compound & symmetry & case & expt. & theory & remark & result \\
\hline
C2H8Cl2N4S2Zn & P-1 & - & - & TM & doubtful: it includes the strain energy of another functional's geometry & heat of formation -0.40 eV/atom \\
NbAu$_{7}$ & Fm-3m, #225 & - & - & r2SCAN meta-GGA & doubtful: a missing or small moment may come from starting with too little spin, or none & density of states N(E) averaged over approximately E$_{F}$ ± 0.2 eV 1.037 states/eV per atom \\
K$_{2}$SBr$_{3}$F$_{3}$ & Fmm2, #42 & - & - & HSE06 hybrid DFT & - & mean atomic volume 27.5 Å³/atom \\
Pd$_{3}$Zn$_{8}$ & C2/m, #12 & - & - & r2SCAN meta-GGA & - & mean atomic volume 13.9 Å³/atom \\
Mg3Hg3Se5Te & P3m1 & on the lattice of Cd3Hg3Se5Te & - & SG4 & - & G$_{H}$ 13.99 GPa; modulus of elasticity (Hill average) 37.51 GPa; c$_{11}$ 63.30 GPa; c$_{12}$ 31.14 GPa; c$_{13}$ 25.10 GPa; c$_{33}$ 64.07 GPa \\
CrZn3Se4 & P-43m & spins alternating (001) planes & - & DFT (PBEsol) & - & density of states N(E) averaged over approximately E$_{F}$ ± 0.4 eV 0.553 states/eV per atom; maximum local spin moment 3.117 Bohr magnetons; E − E(FM start) 47.48 meV per Cr atom \\
FePdNi$_{4}$ & C2/m, #12 & - & - & PBEsol+SOC & - & density of states N(E) averaged over approximately E$_{F}$ ± 0.2 eV 0.927 states/eV per atom; maximum local spin moment 2.832 Bohr magnetons; magnitude of the largest atomic orbital magnetic moment 0.049 Bohr magnetons \\
C$_{18}$H$_{4}$F$_{4}$N$_{4}$S$_{4}$ & P-1, #2 & - & - & HISS & doubtful & CBM effective mass 2.50 m_e \\
MgHgZnTe3 & Imm2 & +3.6% shear strain between [010] and [001] & - & DFT (PBEsol) & - & CBM effective mass 0.07 m_e \\
RbPrSe2 & R-3m & at 1.5 GPa & - & DFT (PBEsol) & doubtful & density of states N(E) averaged over approximately E$_{F}$ ± 0.2 eV 2.126 states/eV per atom \\
Ga3Se3S & R-3m & - & - & r2SCAN meta-GGA & - & mean NN distance 2.454 Å; cell parameter a 7.547 Å; c-axis lattice parameter 18.44 Å; first-shell ⟨d⟩ at the Ga site 2.558 Å \\
Ba$_{2}$Cu$_{2}$Cd$_{2}$Te$_{5}$ & P1, #1 & - & - & DFT (PBEsol) & - & mass per unit volume 6.299 g/cm^3; mean NN distance 2.800 Å \\
Bi-IV & Cmce & -2.25% biaxial strain in the (010) plane, other dimensions held & Bi (phase not stated): band gap = 0.8 eV (monolayer, planar honeycomb bonded to SiC(0001), topologically nontrivial gap) & HSE06 hybrid DFT & - & calculated E$_{g}$ 0.00 eV \\
Sc$_{3}$SnN$_{2}$ & P6$_{3}$/mmc, #194 & at 6 GPa & - & DFT (PBEsol) & doubtful & extinction coefficient k at 589 nm 3.085 \\
GeBr$_{4}$ & I-42m, #121 & - & - & RS-DDH & - & calculated lowest direct band-gap energy E$_{dir}$ 6.105 eV \\
In4SeS & R-3m & at 1 GPa & - & AM05 & - & density of states N(E) averaged over approximately E$_{F}$ ± 0.4 eV 0.344 states/eV per atom \\
BaAlO$_{3}$ & Pm-3m, #221 & - & - & DFT-LDA & - & polycrystalline Poisson's ratio ν (Hill average) 0.312; aggregate compressional wave velocity V$_{P}$ 6.472 km s⁻¹; S-wave velocity of the polycrystalline material 3.386 km s⁻¹; θ$_{D}$ from the mean sound velocity 500.2 K \\
Ga$_{4}$NAs$_{3}$ & Cm, #8 & at 10 GPa & - & DFT (PBEsol) & - & mean atomic volume 17.6 Å³/atom \\
Ba$_{6}$Mg$_{15}$Mn$_{8}$ & Fm-3m, #225 & - & - & DFT (PBE) & - & total magnetic moment per atom 1.05 μB/atom \\
B7NSb6 & I-4m2 & - & - & PET-OMat-S (machine-learned potential) & - & heat of formation 0.57 eV/atom \\
GaBN$_{2}$ & R3m, #160 & - & - & PET-OMAD-S (machine-learned potential) & without LO-TO splitting & highest Γ-point phonon frequency 1059 cm-1 \\
Pb$_{2}$MgSTeSe & Cm, #8 & - & - & r²SCANh & - & calculated lowest direct band-gap energy E$_{dir}$ 1.169 eV \\
Ag5Pt5Sn2 & Pmmm & - & - & HSE06 hybrid DFT & doubtful: it includes the strain energy of another functional's geometry & heat of formation -0.18 eV/atom \\
NbTiMoS$_{6}$ & P3m1, #156 & - & - & rVV10 & doubtful: the average over energy may be far from the value at the Fermi level itself, and can even change the other way & density of states N(E) averaged over approximately E$_{F}$ ± 0.2 eV 0.508 states/eV per atom \\